Calculated properties

A (001)-oriented surface of Hf3S4 [#12] (thickness t = 11.2 Å) was studied in PBE, where its work function equals 3.6 eV.
Within PBE, the neutral V_Cd defect (site 3 of 6) in Cd6S5Te [#156] (36-atom cell, μi = μi(pure element)) (remark: doubtful: it includes the strain energy of another functional's geometry) is found to have a formation energy of 3.5 eV.
Within PBE, the neutral V_Zn defect in ordered Cd0.5Zn0.5Te [#160] (cell size N_atoms = 28) is found to have a mean outward shift of the defect site's first shell of neighbours of -0.082 Å and a largest shift of a host atom of 0.285 Å.
The neutral N_i defect in WMo2C3 [#187] (cell size N_atoms = 24) was studied in r2SCAN, where its density of states within about 0.4 eV of the Fermi level equals 0.175 states/eV per atom.
Within PBE, the neutral V_Sb defect in RuSbAs [#31] (-1% biaxial strain in the (010) plane of the ordered structure, 24-atom supercell) is found to have a mean outward shift of the defect site's first shell of neighbours of 0.155 Å and a largest shift of a host atom of 0.279 Å.
CaHF [#216] was studied in PBEsol, where its theoretical smallest direct gap equals 4.907 eV.
Within PET-OMAD-S (machine-learned potential), the (10-10) surface of HgS [P63mc] (7.4 Å film) is found to have a surface energy of 0.2 J/m².
Within HSE06, a 2D sheet of Sb2Te3 [#166] (2 ML) is found to have an ionization potential of 4.8 eV.
La8O4Se3S5 [P1] was studied in PBE+D3(BJ) (remark: doubtful), where its mean electron effective mass equals 1.34 electron masses.
Ag3La [#225] was studied in PBEsol, where its volume equals 22 Å³ per atom.
The In_Sn defect (site 1 of 2) in ordered Hf0.5Ti0.5SnS4 [#156] (1 of 6 replaced) was studied in PBE+D3(BJ), where its lattice constant a equals 3.586 Å, its lattice constant c equals 22.64 Å, its mean distance from the doped site to its 6 nearest neighbours equals 2.600 Å and its change in volume per atom equals -1.018 %.
A (11-20)-oriented surface of ordered WGe0.5Si0.5 [#187] (thickness t = 6.3 Å) was studied in r2SCAN, where its density of states within about 0.2 eV of the Fermi level equals 0.344 states/eV per atom.